Calculated properties

YTi₂Co₂ (space group I4/mmm), (1 0 0)-oriented surface, 16.4 Å slab / HSE06 / work function 3.60 eV